First-principles data

Q: What does r²SCAN+SOC give for a sheet of monoclinic ZrTe3 (P2_1/m, no. 11) (2-layer-thick film)?
A: The electronic DOS in a window of about ±0.2 eV centered on the Fermi energy is 0.256 states/eV per atom.